Simulation summary

BEEF-vdW gives the (001) Pt$_6$Cu$_5$As surface (space group Immm, no. 71) (5.9 Å film) (remark: doubtful: it includes the strain energy of another functional's geometry) a γ$_{surf}$ of 1.7 J/m2.
DFT-r2SCAN predicts that the (11$\bar{2}$0) Ti$_2$InN surface (space group R3m, no. 160) (7.6 Å film) has a γ$_{surf}$ of 1.9 J/m2.
r²SCAN+SOC gives the (11$\bar{2}$0) SrCuP surface (space group P$\bar{6}$m2, no. 187) (6.1 Å film) (remark: doubtful: it includes the strain energy of another functional's geometry) a γ$_{surf}$ of 1.0 J/m2.
DFT-PBEsol predicts that the (100) CaCuPtGe$_2$ surface (space group I$\bar{4}$m2, no. 119) (6.3 Å film) has a γ$_{surf}$ of 1.1 J/m2.
r²SCAN+SOC gives the (100) surface of ErMn2Si2 (space group I4/mmm) (3.8 Å film) (remark: doubtful: it includes the strain energy of another functional's geometry) a γ$_{surf}$ of 1.9 J/m2.
MS0 predicts that the (11$\bar{2}$0) MgY$_2$S$_3$ surface (space group P$\bar{3}$m1, no. 164) (7.6 Å film) (remark: doubtful: it includes the strain energy of another functional's geometry) has a γ$_{surf}$ of 1.0 J/m2.
r²SCAN+SOC gives the (001) PtCu$_2$ surface (space group I4$_1$/amd, no. 141) (5.6 Å film) a γ$_{surf}$ of 1.9 J/m2.
PET-OMat-S (machine-learned potential) predicts that the (100) MgZn$_2$WN$_4$ surface (space group I$\bar{4}$2m, no. 121) (4.7 Å film) has a γ$_{surf}$ of 1.9 J/m2.
DFT-HSE06 gives the (11$\bar{2}$0) InAl$_3$As$_3$Sb surface (space group P3m1, no. 156) (6.2 Å film) a γ$_{surf}$ of 0.6 J/m2.
BEEF-vdW predicts that the (101) surface of Sc5Pd4Zn (space group P4/mmm) (9.6 Å film) (remark: doubtful: it includes the strain energy of another functional's geometry) has a γ$_{surf}$ of 1.6 J/m2.
N12-SX gives the (10-10) surface of Be3N2 (space group P63/mmc) (4.9 Å film) (remark: doubtful: it includes the strain energy of another functional's geometry) a γ$_{surf}$ of 1.8 J/m2.
HISS predicts that the (11$\bar{2}$0) MgTi$_5$ surface (space group P$\bar{6}$m2, no. 187) (8.8 Å film) (remark: doubtful: it includes the strain energy of another functional's geometry) has a γ$_{surf}$ of 1.8 J/m2.
Stillinger-Weber (force field) gives the (010) surface of Cd3S2Te (space group Imm2) (19.3 Å film) a γ$_{surf}$ of 0.8 J/m2.
optB88-vdW gives the (10-10) surface of hcp Ba (space group P63/mmc) (3.8 Å film) (remark: doubtful: it includes the strain energy of another functional's geometry) a γ$_{surf}$ of 0.4 J/m2.
DFT-PBEsol predicts that the (010) Hf$_6$CoPd$_2$ surface (space group Amm2, no. 38) (6.9 Å film) has a γ$_{surf}$ of 1.7 J/m2.
DFT-PBEsol predicts that the (100) Mg$_4$RhCu surface (space group I422, no. 97) (9.5 Å film) has a γ$_{surf}$ of 1.4 J/m2.
DFT-HSE06 predicts that the (010) Sc$_4$NS surface (space group C2/m, no. 12) (8.4 Å film) (remark: doubtful: it includes the strain energy of another functional's geometry) has a γ$_{surf}$ of 1.5 J/m2.
SCAN predicts that the (010) surface of Bi4S5Se (space group C2/m) (8.1 Å film) (remark: doubtful: it includes the strain energy of another functional's geometry) has a γ$_{surf}$ of 0.3 J/m2.
DFT-PBEsol predicts that the (100) Mg$_2$ZnSSe$_2$ surface (space group Cmc2$_1$, no. 36) (18.5 Å film) has a γ$_{surf}$ of 0.5 J/m2.
DFT-HSE06 gives the (11$\bar{2}$0) AuInBi surface (space group P3m1, no. 156) (7.0 Å film) (remark: doubtful: it includes the strain energy of another functional's geometry) a γ$_{surf}$ of 0.5 J/m2.
HISS predicts that the (100) YRuSi surface (space group P4/nmm, no. 129) (6.2 Å film) (remark: doubtful: it includes the strain energy of another functional's geometry) has a γ$_{surf}$ of 2.0 J/m2.
PET-OMAD-S+D3(BJ) (machine-learned potential) gives the (100) surface of In4GaN5 (space group Imm2) (6.9 Å film) a γ$_{surf}$ of 1.8 J/m2.
DFT-r2SCAN predicts that the (100) CrB-type TaB surface (4.9 Å film) has a γ$_{surf}$ of 4.2 J/m2.
DFT-PBEsol predicts that the (100) In$_4$GeS$_3$ surface (space group Pmmn, no. 59) (11.1 Å film) has a γ$_{surf}$ of 0.3 J/m2.
DFT-r2SCAN predicts that the (010) surface of PbFe2HfO6 (space group Pmn21) (11.1 Å film) (remark: not the ground state) has a γ$_{surf}$ of 0.7 J/m2.
r²SCAN+D3(BJ) predicts that the (010) YNb$_2$O$_6$ surface (space group C2/m, no. 12) (5.7 Å film) has a γ$_{surf}$ of 1.2 J/m2.
DFT-r2SCAN gives the (010) brookite TiO$_2$ surface (space group Pbca, no. 61) (4.6 Å film) a γ$_{surf}$ of 0.9 J/m2. As measured, TiO2 (brookite, Pbca) has a mean surface energy of 1 J/m² (calorimetry).
PET-OMat-S (machine-learned potential) gives the (110) ordered AlP$_{0.5}$Sb$_{0.5}$ surface (space group Pmc2$_1$, no. 26) (10.6 Å film) a γ$_{surf}$ of 0.5 J/m2.
r²SCAN+D3(BJ)-ATM predicts that the (100) surface of ScHfTaO6 (space group P42nm) (9.6 Å film) has a γ$_{surf}$ of 1.5 J/m2.
WC predicts that the (11$\bar{2}$0) La$_3$P$_2$ surface (space group R$\bar{3}$m, no. 166) (8.3 Å film) (remark: doubtful: it includes the strain energy of another functional's geometry) has a γ$_{surf}$ of 1.1 J/m2.
r²SCAN+SOC gives the (311) Ra$_2$Sn surface (space group Fm$\bar{3}$m, no. 225) (10.2 Å film) a γ$_{surf}$ of 0.5 J/m2.
DFT (LDA) gives the (001) TiVGe surface (space group I4/mmm, no. 139) (6.9 Å film) (remark: doubtful: it includes the strain energy of another functional's geometry) a γ$_{surf}$ of 1.7 J/m2.